With r2SCAN on r2SCAN+rVV10 geometries, we obtain for a surface Pt atom (bonded to 9 Pt, and to O of the adsorbate; 0.1 Å above the adsorbate-free surface's top heavy atom) beside intact adsorbed HCOOH on bare Pt(111) slab (coverage 0.94 per nm²) a Bader charge of Pt (ground state) of 0.14 e and a Bader charge of Pt (with the core hole, counting its charge) of 0.16 e.
Calculations on interstitial Pt in wurtzite GaN (P63mc) (charge +4, atom: Pt with 6 N at 2.08 to 2.36 Å and 3 Ga at 2.40 to 2.45 Å, part of the defect) with r2SCAN yield a Bader charge of Pt (ground state) of 0.74 e.
Calculations on an additional platinum atom in the amorphous Ni50Zr50 matrix (relaxed from the largest voids, mean over sites) with r2SCAN (remark: a learned potential made the glass) yield a Bader charge of Pt (at the easiest hop's saddle) of -1.76 e, a Bader volume of Pt (at the easiest hop's saddle) of 24.5 Å³, a magnetic moment of Pt (at the easiest hop's saddle) of 0 μB and a distance from Pt to its nearest atom (at the easiest hop's saddle) of 2.52 Å.